Relaxed structures from a DFT study of the aqueous cleavage of the Zr-O bond of Zr(OH)3-OZr(OH)3 (a cluster model of ZrO2) by F⁻; 2 further explicit waters

They can include metastable forms and fragments. Learned potentials proposed many of the starting structures.

The reactants' complex (1 F, 10 H, 9 O and 2 Zr atoms, charge -1, singlet), relaxed in B3LYP-D4 in a continuum of water:
22
pbc="F F F"
O 0.152 2.068 3.127
Zr 0.806 0.975 1.567
O 1.214 2.527 0.34
O 1.867 -0.18 -0.175
O -0.861 0.002 1.115
Zr -1.533 -1.162 -0.32
O -0.968 0.321 -2.007
O -2.23 -2.752 0.73
O 0.135 -2.103 -1.037
F 1.312 1.363 -2.135
O -3.383 -0.646 -0.947
O 2.197 -0.033 2.665
H -3.637 -0.32 -1.821
H 1.272 2.319 -0.618
H 1.774 0.389 -0.998
H -0.045 0.751 -2.086
H -1.664 -3.384 1.196
H 0.328 -2.224 -1.978
H 1.376 -1.005 -0.423
H 2.891 -0.543 2.223
H 0.612 2.62 3.773
H -1.616 1.018 -2.19

The products' complex (1 F, 10 H, 9 O and 2 Zr atoms, charge -1, singlet), relaxed in B3LYP-D4 in a continuum of water:
22
pbc="F F F"
O 0.041 0.949 3.678
Zr -0.866 0.589 1.914
O 0.072 1.926 0.802
O -1.943 -0.002 -0.027
O -0.314 -1.384 1.838
Zr 1.497 -0.579 -1.843
O -0.519 -0.069 -2.153
O 1.75 1.39 -1.268
O 1.69 -1.249 -3.759
F 3.519 -0.766 -1.689
O 1.023 -1.955 -0.494
O -2.727 1.058 2.567
H -1.391 -0.038 -0.893
H 0.701 1.763 0.052
H -2.5 -0.795 -0.015
H -0.772 0.66 -2.736
H 2.654 1.7 -1.111
H 0.891 -1.382 -4.288
H 0.554 -1.776 0.358
H -3.449 1.215 1.942
H -0.07 0.5 4.527
H 0.158 -1.755 2.598

An intermediate (1 F, 10 H, 9 O and 2 Zr atoms, charge -1, singlet), relaxed in B3LYP-D4 in a continuum of water:
22
pbc="F F F"
O -1.976 0.161 1.42
Zr -0.298 1.402 1.157
O 0.018 1.481 3.178
O -1.142 1.784 -0.755
O 1.061 0.132 0.541
Zr 1.17 -1.471 -0.689
O 0.588 -2.887 -2.039
O 0.007 -0.082 -2.093
O 2.943 -1.059 -1.569
F 1.873 -2.762 0.681
O -0.952 -1.935 0.204
O 0.287 3.391 1.031
H -1.595 -2.371 -0.374
H -0.057 2.202 3.815
H -1.085 2.66 -1.159
H -0.242 -3.071 -2.496
H -0.495 0.692 -1.646
H 3.53 -0.341 -1.294
H -1.436 -1.187 0.68
H 0.65 3.803 1.827
H -2.258 -0.055 2.32
H -0.591 -0.487 -2.738

An intermediate (1 F, 10 H, 9 O and 2 Zr atoms, charge -1, singlet), relaxed in B3LYP-D4 in a continuum of water:
22
pbc="F F F"
O -0.485 -3.328 1.033
Zr 0.47 -1.556 1.392
O 2.096 -1.107 0.33
O -0.389 0.069 2.356
O -0.737 -0.798 -0.291
Zr -0.693 1 -1.535
O -1.116 0.156 -3.327
O 1.349 0.622 -1.583
O -0.513 2.928 -2.135
F -2.687 1.096 -1.11
O -0.454 1.964 0.579
O 1.363 -2.259 3.027
H 0.28 2.584 0.705
H 1.934 -0.473 -0.421
H -0.109 0.271 3.261
H -0.442 -0.176 -3.936
H 1.983 1.301 -1.852
H -0.331 3.715 -1.603
H -0.406 1.295 1.337
H 1.456 -2.625 3.912
H -0.965 -3.457 0.203
H -1.605 -1.225 -0.342
